Computed values

## triclinic RbCdAsBr3Cl3 (P1)
GGA-PBEsol results
K_0: 14 GPa

## Rb2HfCl4Br2 (I4/m)
GGA-PBEsol results
K_0: 10 GPa

## AlNbO4 (I41md)
PET-MAD-S 1.6 (machine-learned potential) results
K_0: 222 GPa

## monoclinic ordered Ga0.5Al0.5P (P21/m)
PET-OMAD-S (machine-learned potential) results
K_0: 74 GPa

## trigonal SrV2PdO8 (P-3)
PET-MAD-S 1.6 (machine-learned potential) results
K_0: 41 GPa

## rhombohedral CsAg2RhF6 (R-3)
DFT-LDA results
K_0: 47 GPa

## trigonal ordered FrMg0.5Zn0.5I3 (P-3m1)
GGA-PBEsol results
K_0: 13 GPa

## Hg2I4BrCl (P1)
PET-MAD-S 1.6+D3(BJ) (machine-learned potential) results
K_0: 10 GPa

## tetragonal NiPt2Zn (P4/mmm)
GGA-PBEsol results
K_0: 223 GPa

## orthorhombic PNO2F6 (Cmmm)
rVV10 results
K_0: 23 GPa

## tetragonal ordered Ga0.5Al0.5P0.5Sb0.5 (P-4m2)
GGA-PBEsol results
K_0: 66 GPa

## cubic Nb6PdPt (Pm-3)
PET-OMAD-S (machine-learned potential) results
K_0: 188 GPa